First-principles data

When Pt10NiPd (space group C2/m) is calculated with r2SCAN (remark: doubtful: the cells may differ in a second way, such as a distortion that only some of them made, so their differences needn't come from the stated change), the energy relative to the ordered Cm structure is -6.680 meV atom⁻¹.